First-principles data

- freestanding Hf$_{0.5}$Zr$_{0.5}$O$_2$ membrane with ($\bar{1}$11) faces and 6 cation layers, derived from the monoclinic P21/c polymorph, Hf/Zr alternating plane by plane, clean surfaces, 1 substitutional Ba at Hf sites with 1 O vacancy in a 44 Å² lateral cell, dopants in the surface cation layer: r2SCAN on r2SCAN+rVV10 geometries (remark: not checked against measurements) dopant solution energy per Ba atom, rock-salt BaO consumed and monoclinic HfO$_2$ released -1.099 eV per Ba, doping-induced shift of the dopant-side vacuum level relative to the far-side vacuum level -1.83 eV